BaCaCuBiO5 in P4mm, no. 99, neutral calcium on the barium site, 36-atom supercell, elemental reference states
functional: HSE06
remark: doubtful: it includes the strain energy of another functional's geometry
energy of formation: 0.3 eV

InGa3Al2As6 in Pm, neutral As vacancy (site 2 of 6), 48-atom cell, from the pure elements
functional: r2SCAN
remark: doubtful
energy of formation: 4.4 eV

Y4As3Te in P6_3/mmc, no. 194, neutral arsenic vacancy (site 1 of 2), 48-atom supercell, elemental reference states
functional: PET-OMat-S (machine-learned potential)
energy of formation: 3.5 eV

BiCrF6 in R-3, no. 148, neutral lithium interstitial defect, 32-atom supercell, elemental reference states
functional: r2SCAN
remark: doubtful
energy of formation: -1.5 eV

alpha-PbO2-type manganese(II) fluoride, neutral manganese vacancy, F-rich limit, 24-atom supercell
functional: r2SCAN
energy of formation: -4.7 eV

Bi2Sb4S2Te7 in P3m1, no. 156, neutral antimony vacancy (site 3 of 4), 45-atom supercell, elemental reference states
functional: r2SCAN+D3(BJ)
energy of formation: 1.2 eV

YScCSe in P63mc, neutral Se vacancy, 32-atom cell, from the pure elements
functional: PET-OMat-S (machine-learned potential)
energy of formation: 3.5 eV

MgZr2Al in I4/mmm, no. 139, neutral hydrogen interstitial defect, 32-atom supercell, elemental reference states
functional: PET-OMat-S (machine-learned potential)
energy of formation: -0.5 eV

Rb2P3 in Fmmm, no. 69, neutral fluorine interstitial defect, P-rich limit, 30-atom supercell
functional: HSE06
remark: doubtful: it includes the strain energy of another functional's geometry
energy of formation: -3.0 eV

CaAg2SnS4 in I-42m, no. 121, neutral sulfur on the tin site, 32-atom supercell, elemental reference states
functional: HSE06
remark: doubtful: it includes the strain energy of another functional's geometry
energy of formation: 4.1 eV

TaSn2S4Se2 in C2/m, no. 12, neutral tantalum on the tin site, 27-atom supercell, elemental reference states
functional: HSE06+D3(BJ)
remark: doubtful: it includes the strain energy of another functional's geometry
energy of formation: -1.2 eV

Hg5ZnSeTe5 in P1, neutral Hg vacancy (site 2 of 5), 36-atom cell, from the pure elements
functional: PBEsol
energy of formation: 1.4 eV

Mg3Rh2NiIn3 in P-62m, no. 189, neutral indium on the magnesium site, 27-atom supercell, elemental reference states
functional: SOGGA
remark: doubtful: it includes the strain energy of another functional's geometry
energy of formation: 0.1 eV

Cd2Hg2STe3 in P3m1, no. 156, neutral mercury vacancy (next to 3 S and 1 Te), 32-atom supercell, elemental reference states
functional: LDA
remark: doubtful: it includes the strain energy of another functional's geometry
energy of formation: 2.0 eV

CrPd5P in P4/mmm, neutral P vacancy, 28-atom cell, from the pure elements
functional: SevenNet-l3i5 (machine-learned potential)
energy of formation: 2.8 eV

Cd7HgS7Se in Cm, no. 8, neutral native cadmium interstitial, 32-atom supercell, elemental reference states
functional: MACE-MPA-0+D3(BJ) (machine-learned potential)
energy of formation: 1.0 eV

SrAg8Ga4 in C2/m, no. 12, neutral gallium vacancy, 26-atom supercell, elemental reference states
functional: MS1
remark: doubtful: it includes the strain energy of another functional's geometry
energy of formation: 1.0 eV

zinc selenide in R3m, no. 160, neutral selenium vacancy (site 4 of 4), Se-rich limit, 32-atom supercell
functional: PET-OMat-S (machine-learned potential)
energy of formation: 3.4 eV

HfZrAsP in P-6m2, no. 187, neutral hafnium vacancy, 32-atom supercell, elemental reference states
functional: HSE06
remark: doubtful: it includes the strain energy of another functional's geometry
energy of formation: 3.6 eV

ScAlN2 in R3m, no. 160, neutral nitrogen vacancy (next to 3 Al and 1 Sc), 32-atom supercell, elemental reference states
functional: SCAN+rVV10
remark: doubtful: it includes the strain energy of another functional's geometry
energy of formation: 4.9 eV

HfTiSnS6 in P3m1, neutral Hf vacancy, 36-atom cell, from the pure elements
functional: PET-OMat-S+D3(BJ) (machine-learned potential)
energy of formation: 8.6 eV

Pd5Al2 in P-1, no. 2, neutral aluminum vacancy, Al-rich limit, 28-atom supercell
functional: HSE06
remark: doubtful: it includes the strain energy of another functional's geometry
energy of formation: 3.3 eV

triniobium octabromide, neutral niobium vacancy in a sheet, Br-rich limit, 33-atom supercell
functional: HSE06
remark: doubtful: it includes the strain energy of another functional's geometry
energy of formation: -2.7 eV

MnAu5In in P4/mmm, neutral Mn vacancy, 28-atom cell, from the pure elements
functional: r2SCAN
energy of formation: 0.8 eV